Simulation summary

With PBEsol+D3(BJ), we obtain for the (100) AlIn2Sb3 surface (I-4m2) (slab thickness = 9.2 Å) a calculated band gap of 0.69 eV.
With r²SCAN+rVV10, we obtain for a sheet of NbSe2 (P63/mmc) (2 layers) a calculated band gap of 0.00 eV. In the lab, bulk NbSe2 (P63/mmc) shows a band gap of 0 eV (a metal, no gap).
With DFT-PBEsol, we obtain for the (11-20) surface of Cd5S4Se (R3m) (4.2 Å film) a calculated band gap of 2.05 eV.
With DFT-HSE06, we obtain for ordered Rb0.5K0.5ZnF3 (Fm-3m) a calculated band gap of 6.05 eV.
With DFT-PBE, we obtain for a (001)-oriented film of Cr (chromium) (thickness ≈ 10 Å, Mn substituted for the outermost Cr) (remark: doubtful) a calculated band gap of 0.00 eV.
Calculations on the (100) surface of Ba2CdAs2 (Cmc21) (6.8 Å film) with HSE06@PBE yield a calculated band gap of 1.25 eV.
With DFT-HSE06, we obtain for the (110) ordered PbTe0.25S0.25Se0.5 surface (P4mm) (slab thickness = 6.1 Å) a calculated band gap of 1.62 eV.
Calculations on the (110) chalcopyrite silver aluminium selenide surface (slab thickness = 8.4 Å) with HSE06@PBE yield a calculated band gap of 2.73 eV. Experimentally, bulk AgAlSe2 (chalcopyrite, I-42d) has a band gap of 2.55 eV.
Calculations on the (010) surface of Ga3AlN4 (Cm) (4.8 Å film) with HSE06@PBE yield a calculated band gap of 2.55 eV. Experimentally, Al0.25Ga0.75N (alloy, amorphous) has an optical gap of 4.1 eV (film, from transmission cutoff near 300 nm, UV-visible transmission).
Calculations on the (010) Al6P4SbAs surface (Cm) (slab thickness = 17.9 Å) with PBE0@PBE yield a calculated band gap of 1.85 eV.
Calculations on a (0001)-oriented film of Co2Fe (roughly 12 Å in thickness, a {111} face of the cubic parent, outermost cobalt substituted with platinum) with DFT-PBEsol yield a calculated band gap of 0.00 eV.
With DFT-r2SCAN, we obtain for ReMo4S10 (Cm) a calculated band gap of 0.00 eV.
Calculations on the (110) 3C-silicon carbide surface (F-43m) (slab thickness 10.8 Å, H-passivated) with HSE06@PBE yield a calculated band gap of 2.75 eV. When bulk SiC (3C, F-43m) is measured, the band gap is 2.39 eV.
With HSE06@PBE, we obtain for an ultrathin sheet of ordered In0.5Ga0.5Se (P3m1) (3 monolayers) a calculated band gap of 1.42 eV.
Calculations on the (11-20) TaSiC2 surface (R3m) (slab thickness = 6.4 Å) with DFT-PBEsol yield a calculated band gap of 0.15 eV.
With DFT-PBEsol, we obtain for MoWO6 (Amm2) (remark: doubtful) a calculated band gap of 1.33 eV.